First-principles data

Hf2TiGeO8 [P2/m]
functional: PBEsol
frequency of the lowest Γ-point optical mode (negative values denote imaginary frequencies): -144.8 1/cm
ε∞ (isotropic average): 5.426
long-wavelength index of refraction (isotropic average): 2.329

trigonal CaMg2As2 [P-3m1, no. 164], biaxially strained by +1.6% in the (0001) plane
functional: PBEsol
frequency of the lowest Γ-point optical mode (negative values denote imaginary frequencies): 108.0 1/cm
ε∞ (isotropic average): 9.256

trigonal Pb2CdBr6 [P3m1, no. 156]
functional: LDA
frequency of the lowest Γ-point optical mode (negative values denote imaginary frequencies): 16.59 1/cm

Ge2SiC [Pmm2], +2% uniaxial strain along [010]
functional: WC
frequency of the lowest Γ-point optical mode (negative values denote imaginary frequencies): 130.2 1/cm

marcasite-type osmium diantimonide
functional: optB88-vdW
frequency of the lowest Γ-point optical mode (negative values denote imaginary frequencies): 90.54 1/cm

Hf3Co3GeSi2 [P-62m]
functional: SevenNet-0 (machine-learned potential)
frequency of the lowest Γ-point optical mode (negative values denote imaginary frequencies): 89.62 1/cm

monoclinic Al3Ga2N3As2 [Cm, no. 8]
functional: PET-OMat-S (machine-learned potential)
frequency of the lowest Γ-point optical mode (negative values denote imaginary frequencies): 35.90 1/cm

trigonal Ga4TeSe2S [P3m1, no. 156]
functional: PET-MAD-S 1.6+D3(BJ) (machine-learned potential)
frequency of the lowest Γ-point optical mode (negative values denote imaginary frequencies): 20.84 1/cm

GaBP2 [P-4m2]
functional: LDA
frequency of the lowest Γ-point optical mode (negative values denote imaginary frequencies): 162.7 1/cm

LuF3 [P-3m1]
functional: LDA
frequency of the lowest Γ-point optical mode (negative values denote imaginary frequencies): 128.0 1/cm

Sc2Y3AlN6 [P2/m]
functional: SevenNet-l3i5 (machine-learned potential)
frequency of the lowest Γ-point optical mode (negative values denote imaginary frequencies): 48.03 1/cm

HfZrO4 [P-4m2], +1.2% shear strain between [001] and [110]
functional: PBEsol
frequency of the lowest Γ-point optical mode (negative values denote imaginary frequencies): 98.67 1/cm
ε∞ (isotropic average): 5.364

WMoS4, sheet
functional: PET-OMat-S (machine-learned potential)
frequency of the lowest Γ-point optical mode (negative values denote imaginary frequencies): 142.2 1/cm

cubic nickel disilicide [Fm-3m, no. 225], biaxially strained by +1.5% in the (001) plane
functional: GFN1-xTB (tight binding)
frequency of the lowest Γ-point optical mode (negative values denote imaginary frequencies): 162.0 1/cm

In4SbAs2P [P-42m]
functional: PET-OMat-S (machine-learned potential)
frequency of the lowest Γ-point optical mode (negative values denote imaginary frequencies): 49.01 1/cm

rhombohedral Cd2AlNbS6 [R3, no. 146]
functional: MACE-MPA-0 (machine-learned potential)
frequency of the lowest Γ-point optical mode (negative values denote imaginary frequencies): 46.90 1/cm

BCT-zinc oxide
functional: PBE
frequency of the lowest Γ-point optical mode (negative values denote imaginary frequencies): 54.35 1/cm

tetragonal TiInN2 [P4/mmm, no. 123]
functional: RPBE
frequency of the lowest Γ-point optical mode (negative values denote imaginary frequencies): -148.5 1/cm

tetragonal Ga2PN [P-4m2, no. 115]
functional: PBE
frequency of the lowest Γ-point optical mode (negative values denote imaginary frequencies): 126.3 1/cm

PbTi2SnO6 [Fm-3m]
functional: MACE-MPA-0 (machine-learned potential)
frequency of the lowest Γ-point optical mode (negative values denote imaginary frequencies): -187.1 1/cm

trigonal CdHgSSe [P3m1, no. 156], +0.8% uniaxial strain parallel to [0001]
functional: PBEsol
frequency of the lowest Γ-point optical mode (negative values denote imaginary frequencies): 27.30 1/cm

trigonal InGaSb2 [P3m1, no. 156], biaxially strained by -1% in the (0001) plane
functional: PBEsol
frequency of the lowest Γ-point optical mode (negative values denote imaginary frequencies): 29.20 1/cm

tetragonal ZrHfN2 [P4/mmm, no. 123]
functional: PET-OMat-S (machine-learned potential)
frequency of the lowest Γ-point optical mode (negative values denote imaginary frequencies): 169.4 1/cm

tetragonal MnCoO2 [I41/amd, no. 141]
functional: MACE-MPA-0 (machine-learned potential)
frequency of the lowest Γ-point optical mode (negative values denote imaginary frequencies): 123.5 1/cm